DFT results

r2SCAN+D3(BJ) predicts that a neutral Al-on-Ga antisite (4-fold site) in GaAlNAs (space group P3m1) (32-atom cell) has a DOS near EF (about ±0.4 eV) of 0.074 states/eV per atom. r2SCAN+rVV10 gives TiMoTe4 (space group Pmn2_1) a DOS near EF (about ±0.4 eV) of 0.625 states/eV per atom. GGA-PBEsol predicts that Ba2Pd4BiAs3 (space group I4mm) has a DOS near EF (about ±0.4 eV) of 0.544 states/eV per atom and a formation energy referenced to the P4/mmm phases of BaPd2As2 and BaPd2Bi2 of 22.32 meV/atom. GGA-PBEsol gives an Au dopant on a Ru site (next to 4 Co, 4 Nb and 4 Ru) in Nb2Ru3Co3 (space group P-4m2) (x_Au = 8.33%) a DOS near EF (about ±0.4 eV) of 1.019 states/eV per atom. GGA-PBEsol gives Al substituting for Ni in rammelsbergite (NiAs2) (space group Pnnm) (12.5% Al) a DOS near EF (about ±0.4 eV) of 0.365 states/eV per atom. revPBE predicts that an Al dopant on a Si site (next to 2 Mo, 5 Si and 3 W) in WMoSi4 (space group P2_1/m) (1-in-16 replacement) (remark: doubtful) has a DOS near EF (about ±0.4 eV) of 0.177 states/eV per atom. r²SCAN gives bcc In (remark: doubtful) a DOS near EF (about ±0.4 eV) of 0.483 states/eV per atom. rSCAN gives a neutral H interstitial in HfTiSi2 (space group Pmc21) (32-atom cell) a DOS near EF (about ±0.4 eV) of 0.314 states/eV per atom.